{"formula": "Sc₂Ti₂BiSb", "sg": "Cmcm", "xc": "MACE-MPA-0 (machine-learned potential)", "G_Hill [GPa]": 40.08, "VRH Young's modulus [GPa]": 102.3, "highest phonon frequency at q = 0 for the cell used in the calculation [1/cm]": 203.2, "energy per atom referenced to the I4mm atomic arrangement [meV atom⁻¹]": 4.847, "νH": 0.276, "polycrystalline longitudinal elastic wave velocity vl [km/s]": 4.420}
{"formula": "C₁₀H₁₅N₃O₈", "sg": "P1", "xc": "LDA", "remark": "doubtful", "reciprocal of the direction-averaged inverse hole effective mass [m0]": 3.172}
{"formula": "GeSnS₂Te₂", "sg": "P3̄m1", "xc": "PBEsol", "remark": "doubtful", "DOS within ~0.2 eV of EF [states/eV per atom]": 0.542}
{"formula": "ordered Si₂Se₂.₅S₀.₅", "sg": "C2/m", "xc": "MS-B86bl", "DOS within ~0.2 eV of EF [states/eV per atom]": 0.237}
{"formula": "K₂Ag₂TiSe₄", "sg": "C222", "xc": "rSCAN", "remark": "doubtful", "conduction-band effective mass [m0]": 0.94}
{"formula": "SrMgZn2Ga2", "sg": "P-3m1", "xc": "PBEsol", "cell volume per atom [Å^3/atom]": 20}
{"formula": "In₄B₂N₄AsP", "sg": "Cm", "xc": "PET-OMat-S (machine-learned potential)", "cell volume per atom [Å^3/atom]": 15}
{"formula": "HfZrSe₂Te₂", "sg": "Cm", "xc": "vdW-DF-cx", "DOS within ~0.2 eV of EF [states/eV per atom]": 0.175}
{"formula": "Mg₂Zn₃Te₂O₃", "sg": "P1", "xc": "HSE06", "cell volume per atom [Å^3/atom]": 17}
{"formula": "HfTiW₂Si₂", "sg": "Amm2", "xc": "r2SCAN", "lattice parameter a [angstrom]": 3.391, "cell parameter along the b axis [angstrom]": 4.515, "unit-cell parameter c [angstrom]": 12.31, "density [g cm⁻³]": 11.46, "mean distance to the closest neighbouring atom [angstrom]": 2.549}
{"formula": "RhCo₂Cu₂Al", "sg": "Imm2", "xc": "r2SCAN+rVV10", "remark": "doubtful: the average over energy may be far from the value at the Fermi level itself, and can even change the other way", "DOS within ~0.2 eV of EF [states/eV per atom]": 0.697}
{"formula": "Ba₄YAsO₈", "sg": "Cmmm", "xc": "SevenNet-0 (machine-learned potential)", "remark": "without LO-TO splitting", "ω_max(Γ) [1/cm]": 667}